trigonal CsCaSbBr6(11-20) [P312], 7.3 Å film / HSE / γ_surf: 0.12 J m⁻²
orthorhombic ordered In0.2Ga0.2Al0.6P(100) [Imm2], 5.9 Å film / PET-MAD-S 1.6 (machine-learned potential) / γ_surf: 0.96 J m⁻²
trigonal Ce2N2Se(10-11) [P-3m1], 9.1 Å film / HSE / γ_surf: 1.25 J m⁻²
tetragonal Mn5Fe2Ni3(110) [P4/mmm], 6.0 Å film / r²SCAN / γ_surf: 2.15 J m⁻²
orthorhombic TaPt2Ni(100) [Pmmn], 4.4 Å film / SG4 (remark: doubtful: it includes the strain energy of another functional's geometry) / γ_surf: 2.39 J m⁻²
tetragonal Ag3Cu(100) [P4/nmm], 5.7 Å film / PET-OMAD-S (machine-learned potential) / γ_surf: 1.29 J m⁻²
Cs2OsO2Cl4 [I4/mmm], (100) surface, 14.4 Å film / MACE-MPA-0 (machine-learned potential) / γ_surf: 0.09 J m⁻²
hexagonal Ti6GeSi2(10-10) [P-62m], 17.8 Å film / r²SCAN / γ_surf: 2.48 J m⁻²
ZrNbO4 [C2/m], (001) surface, 19.2 Å film / GGA-PBEsol (remark: doubtful: a missing or small moment may come from starting with too little spin, or none) / γ_surf: 0.65 J m⁻²
InAl3P2As2 [Cm], (010) surface, 6.0 Å film / PET-MAD-S 1.6 (machine-learned potential) / γ_surf: 0.88 J m⁻²
HfTa3Si2 [Fmm2], (110) surface, 4.4 Å film / GGA-PBEsol / γ_surf: 2.46 J m⁻²
CoCuInBi [Pmc21], (110) surface, 9.7 Å film / r²SCAN (remark: doubtful: it includes the strain energy of another functional's geometry) / γ_surf: 0.73 J m⁻²
orthorhombic barium magnesium tetrafluoride(010) [Cmcm], 7.2 Å film / PET-OMAD-S (machine-learned potential) / γ_surf: 0.25 J m⁻²
KMoPO5Cl [P4/nmm], (100) surface, 9.7 Å film / rMS-RPBEl (remark: doubtful: it includes the strain energy of another functional's geometry) / γ_surf: 0.27 J m⁻²
orthorhombic Ca2LaIr(001) [Pnma], 9.8 Å film / HSE (remark: doubtful: it includes the strain energy of another functional's geometry) / γ_surf: 0.77 J m⁻²
rhombohedral Sc4HfAl2(0001) [R-3m], 14.5 Å film / HSE (remark: doubtful: it includes the strain energy of another functional's geometry) / γ_surf: 1.30 J m⁻²